Computed values

crystal; symmetry; system; theory; remark; result
Pt–Hg pair (neutral atoms, isolated); -; lowest electronic state found, relative to the separate atoms; scalar-relativistic Hartree-Fock; not checked against measurements; "interaction potential at an internuclear distance of 0.45 Å 8162.9 eV; interaction potential at an internuclear distance of 0.5 Å 5654.4 eV; interaction potential at an internuclear distance of 0.6 Å 2937.9 eV; interaction potential at an internuclear distance of 0.7 Å 1646.2 eV; interaction potential at an internuclear distance of 0.8 Å 962.7 eV; interaction potential at an internuclear distance of 0.9 Å 582.4 eV"
wurtzite aluminium nitride; No. 186; interstitial Mo atom (Mo_i), neutral, 1e20 defects/cm³, averaged over directions; PBEsol (partly with r2SCAN force constants) + T-matrix and Boltzmann transport; "the same calculation in r2SCAN missed its lab check; from a small supercell, whose images affect the defect strongly"; "κL reduction at room temperature 64 %; increase in inverse thermal conductivity at room temperature 5.8 m K/kW"
atomic F adsorbed on Ir(111) precovered with 3.9 C per nm²; -; 1.03 nm² cell; rev-vdW-DF2; "this method missed its lab check on clean surfaces; the search may have missed a lower arrangement of the layer"; "energy of adsorption (negative = exothermic) -3.59 eV; weakening of adsorption relative to the clean surface (positive if weaker) 0.05 eV"
the second transition state in the aqueous cleavage of the B-N bond of B(OH)2-NHSiH3 (a cluster model of SiBN) by water; -; "3 further explicit waters, in pure water, associative path; at this point: 3 H transfers"; ωB97M-V/SMD//B3LYP-D4; -; "Wiberg bond index of the B–N bond to the leaving group 0.74; intrinsic atomic orbital (IAO) charge on the B center 0.84 e; IAO charge q(N) of the leaving atom -1.00 e"
aluminum monophosphide; No. 216; (111) lamella of four hexagonal-stacked layers, both faces together; PBEsol on r2SCAN geometries; -; electron potential-energy step across the fault, towards the cation face 0.130 eV
bridged organosilica glass (SiCOH) with 25% CH2 and 75% O bridges (simulated as Si32C16O48H32); -; one He atom, at one cell's bottleneck, centred 1.88 Å from the nearest atom of the undisturbed glass, closest contact He to H 2.03 Å; r2SCAN+rVV10; "not checked against measurements; the glass is a bond-switching model"; "activation energy for permeation, from the gas phase to the top of the easiest path through the glass 0.07 eV; Ea for diffusion (highest transition state on the easiest route through the glass vs. the most stable site) 0.10 eV; zero-point energy correction to the permeation barrier 0.03 eV"
monoclinic HfO2; P21/c; Y on Hf's site, charge 0, spin 1/2, about C1 symmetry, nucleus: O with 2 Hf at 1.99 to 2.10 Å and 1 Y at 2.16 Å, 2.9 Å from the atom with the most spin; r2SCAN on HSE06 geometries; a lower, rearranged state exists; "nuclear quadrupole coupling constant of ¹⁷O -1.09 MHz; site spin magnetisation (Voronoi-cell integration) 0.042 electrons"
gaseous MoF4; -; 10 Pa in 100 Pa of N2; unimolecular rate theory on r2SCAN-D4//PBE0-D3(BJ); the same calculation in ωB97M-V missed its lab check on main-group rates; "upper bound on the total one-step unimolecular decomposition rate constant, as log10(k/s⁻¹), at 100 °C -47.0; upper bound on the total one-step unimolecular decomposition rate constant, as log10(k/s⁻¹), at 200 °C -33.6; upper bound on the total one-step unimolecular decomposition rate constant, as log10(k/s⁻¹), at 300 °C -25.0; upper bound on the total one-step unimolecular decomposition rate constant, as log10(k/s⁻¹), at 400 °C -19.1"